compound & case & theory & remark & Zn 2p binding energy relative to the average for zinc in the defect-free film [eV] \\
\hline
InGaZnO4 (amorphous, quench rate = 3 K/ps) & Zn atom (neighbours O at 1.91, 1.96 and 2.00 Å; H at 1.64 Å; nearest metal Zn at 2.56 Å; 1.64 Å from the defect) at interstitial H (charge -1; as H on metal; nearest metals Zn at 1.6 Å, Zn at 1.8 Å, Ga at 2.8 Å, Ga at 3.0 Å and In at 3.1 Å) & HSE06 ΔSCF on r²SCAN geometries & not checked against measurements; a learned potential made the glass; usually not the lowest form at this charge; without the cell's charged background, about 0.2 eV higher per unit of positive charge & 0.09 \\